Calculated properties

Crystal & Space group & Case & Method & Remark & Result & experiment \\
\hline
MoWVS6 & - & 2D slab & optB86b-vdW & doubtful: it includes the strain energy of another functional's geometry & E_f -0.93 eV/atom & - \\
In2AlGa3N6 & P31m & - & LDA & - & calculated minimum direct energy gap 1.283 eV & - \\
MnFeO3 & R3c & at 6 GPa & PBEsol & doubtful & near-Fermi-level density of states (DOS, window half-width ≈ 0.2 eV) 0.264 states/eV per atom; spin polarization ratio near the Fermi energy -95.80 % & - \\
Co7Mo3W3 & R3m & under uniaxial strain of +1% in the [0001] direction & PBE & - & near-Fermi-level density of states (DOS, window half-width ≈ 0.4 eV) 1.133 states/eV per atom; spin polarization ratio near the Fermi energy -5.14 %; max. atomic spin moment ms 0.908 μB & - \\
VZrN2 & R-3m & - & rSCAN & - & near-Fermi-level density of states (DOS, window half-width ≈ 0.2 eV) 0.485 states/eV per atom; mean Fermi speed 4.306 10⁵ m/s & - \\
InScSi2O7 & C2 & - & r2SCAN & - & lowest optical-branch frequency at the BZ center (negative for an imaginary mode) 135.5 cm⁻¹ & - \\
NiCo3Si8 & Cmmm & - & PBE & - & mean atomic volume 12.9 Å³ per atom & - \\
VTaO5 & Pm & under 5 GPa pressure & r2SCAN & - & orientationally averaged effective hole mass (harmonic average) 1.766 mₑ & - \\
ε-NbN & P6_3/mmc & - & PBEsol & - & near-Fermi-level density of states (DOS, window half-width ≈ 0.2 eV) 0.613 states/eV per atom & - \\
GaInO3 & R32 & - & HSEsol & - & calculated VBM–CBM gap 3.29 eV & GaInO3 (β-Ga2O3 type, C2/m): band gap = 3.3 eV (approximate) \\
L12 Pt3Ga & Pm-3m & - & PBE & - & near-Fermi-level density of states (DOS, window half-width ≈ 0.2 eV) 0.685 states/eV per atom & - \\
BaCuPbO4 & I4mm & +2.25% biaxial strain in the (100) plane & PBEsol & doubtful & strain perpendicular to the (100) plane -1.497 % & - \\
KLaTi2O6 & I-42m & +3% biaxial strain in the (001) plane & PET-OMat-S (machine-learned potential) & - & mean atomic volume 12.6 Å³ per atom & - \\
Al3TaHfC4 & P-6m2 & - & r2SCAN & - & calculated VBM–CBM gap 0.00 eV & - \\
Li3AlAs2Mo2O14 & P-1 & - & r2SCAN & - & E_f -2.15 eV/atom & - \\
PbNiPd & P4/nmm & lattice parameters set to PdNiGe values & PBE & - & near-Fermi-level density of states (DOS, window half-width ≈ 0.2 eV) 0.224 states/eV per atom & - \\